Within LAK on r2SCAN geometries, a Zn atom (bonded to 3 O; 3.08 Å from the defect) at an O vacancy (charge +2; the missing O was bonded to 3 In; nearest metals In at 2.4 Å, In at 2.6 Å, In at 2.9 Å, Zn at 3.1 Å and In at 4.0 Å) in amorphous InGaZnO₄ with a low mass density of 4.75 g cm⁻³ (remark: such values missed their lab check; a learned potential made the glass) is found to have a quadrupole coupling C_Q of ⁶⁷Zn of 53.4 MHz.
The reaction Ru(EtCp)2 → Ru(EtCp)* + EtCp* (Ru(EtCp)2 = bis(ethylcyclopentadienyl)ruthenium) at a full inhibitor layer of trichloro(propyl)silane (bound by Si(nPr)Cl3 → SiC3H7Cl2* + Cl*; 2.0 per nm²) on bare Cu(111) slab (cell footprint 1.48 nm², gas pressure set to 10 Pa) was studied in transition-state theory on optB88-vdW//r2SCAN+rVV10 (remark: not checked against measurements; a surface atom is drawn up, over an unknown barrier; from a constrained structure, not a true saddle; the final products' energy is unknown; the inhibitors move aside, over an unknown barrier; with estimated vibrations), where its log10 of the net rate per site in s⁻¹, ignoring competing reactions (150 °C) equals -14.6, its log10 of the net rate per site in s⁻¹, ignoring competing reactions (250 °C) equals -12.0 and its log10 of the net rate per site in s⁻¹, ignoring competing reactions (350 °C) equals -10.1.